Computed values

Task: estimate the r²SCAN result for a SnCa17Sr9O27(10-14) slab (R3m, no. 160).
Answer: surface energy 1.04 J/m²